DFT results

SrFeBi2O6 in R3, +2% uniaxial strain along [0001]; PBEsol; magnetic moment per atom 0.40 μB per atom
Cs2CuMnI5Cl in Fmm2, spins 120° spiral; HSEsol; magnetic moment per atom 0.00 μB per atom
orthorhombic VAsSiO in Pmma, lattice parameters set to CrAsSiO values; SOGGA11; magnetic moment per atom 0.33 μB per atom
hexagonal FeGaCu2O4 in P-6m2, shear strain of +2.25% between the [1-100] and [0001] directions; r²SCAN; magnetic moment per atom 0.62 μB per atom
VOH3 in Aem2; rev-vdW-DF2; magnetic moment per atom 0.40 μB per atom
cubic AlRuSr2O6 in Fm-3m, biaxially strained by +1% in the (001) plane; PBEsol (remark: not the ground state); magnetic moment per atom 0.26 μB per atom
orthorhombic Cr2VTiN4 in Pmm2, at 3 GPa; mBEEF (remark: doubtful); magnetic moment per atom 0.38 μB per atom
orthorhombic CoAg2GeSe4 in Pmn21, ferromagnetic alignment; LDA (remark: doubtful: this method may have relaxed the cell to another structure than the given one); magnetic moment per atom 0.27 μB per atom
monoclinic VKS2O8 in C2/m; HSE06; magnetic moment per atom 0.17 μB per atom
Fe5Pt4Ni in Pmmm; r²SCAN; magnetic moment per atom 1.80 μB per atom
tetragonal Cu3Ti2 in I4/mmm, biaxially strained by -1% in the (001) plane; r²SCAN; magnetic moment per atom 0.28 μB per atom
Mn3FeCoGe3 in P6322; PBEsol; magnetic moment per atom 1.32 μB per atom
tetragonal Ga3CuNd in I4mm; r²SCAN; magnetic moment per atom 0.65 μB per atom
trigonal Ti5TaC4 in P3m1; r²SCAN; magnetic moment per atom 0.10 μB per atom
Ni12Ag3Sn in P4/mmm; PBEsol; magnetic moment per atom 0.26 μB per atom
tetragonal Ni4PtCoMn4 in P4/m, biaxially strained by +3% in the (001) plane; rev-vdW-DF2+SOC (remark: not the ground state); magnetic moment per atom 1.66 μB per atom
FeSnAl in I4mm; HSE06; magnetic moment per atom 0.39 μB per atom
Magnéli phase V9O17, biaxially strained by -0.75% in the (001) plane; LDA; magnetic moment per atom 0.42 μB per atom
orthorhombic NiPt in Pmmn; LDA; magnetic moment per atom 0.44 μB per atom; vs expt.: NiPt (disordered, Fm-3m): saturation moment per atom = 0.25 μB (disordered, vibrating sample magnetometer)
MnNi5Ga4 in P4/mmm, at 10 GPa; r²SCAN; magnetic moment per atom 0.47 μB per atom
orthorhombic PbSnMn in Ima2; PBEsol; magnetic moment per atom 0.84 μB per atom
monoclinic SnGd4PTe2 in P2/m; r²SCAN; magnetic moment per atom 3.55 μB per atom
CoRh2Se4 in C2/m; MGGAC; magnetic moment per atom 0.43 μB per atom
monoclinic Ga3Fe7 in C2/m; MVS; magnetic moment per atom 1.79 μB per atom
Ti2Fe2Ir2SnAl in P-4m2, -3% uniaxial strain along [110]; SCAN+rVV10; magnetic moment per atom 0.13 μB per atom
monoclinic CoNb2Sb in P21/m; r²SCAN; magnetic moment per atom 0.35 μB per atom
rock-salt NpSe; PBEsol+SOC; magnetic moment per atom 1.68 μB per atom
Co7Pt in P-6m2; BEEF-vdW; magnetic moment per atom 1.48 μB per atom
tetragonal AlNi5Fe in P4/mmm; PBEsol+SOC (remark: not the ground state); magnetic moment per atom 0.00 μB per atom
tetragonal Ni7Fe2Mn5 in P4/mmm, biaxially strained by +2.4% in the (001) plane; HSE06; magnetic moment per atom 2.39 μB per atom
tetragonal EuHCl in P4/nmm, uniaxial [110] strain of +0.5%; r²SCAN; magnetic moment per atom 2.33 μB per atom
trigonal Ga2Rh3Mn in P-3m1, 90° spiral magnetic order; PBEsol; magnetic moment per atom 0.00 μB per atom